We ran optB88-vdW on WMo$_{2}$Se$_{2}$Te$_{4}$ (space group P3m1, No. 156) ((0001) plane strained biaxially by +2%) and found that its energy relative to the unstrained structure is 9.886 meV atom⁻¹ and its ⟨σ$_{∥}$⟩ (tension positive) is 2.978 GPa. When trigonal silver dicyanamide (AgC$_{2}$N$_{3}$) (shear strain of +6.75% between the [0001] and [11$\bar{2}$0] directions) is calculated with GGA-PBEsol, the energy relative to the unstrained structure is 0.376 meV atom⁻¹ and the shear stress is 0.122 GPa. We ran r²SCAN on Mg3BN3 (space group P63/mmc) (-1.5% biaxial strain in the (0001) plane) and found that its energy relative to the unstrained structure is 4.098 meV atom⁻¹ and its ⟨σ$_{∥}$⟩ (tension positive) is -3.644 GPa. When HgTe (space group F-43m) (+2.4% biaxial strain in the (001) plane) is calculated with r²SCAN, the energy relative to the unstrained structure is 4.292 meV atom⁻¹ and the ⟨σ$_{∥}$⟩ (tension positive) is 0.814 GPa.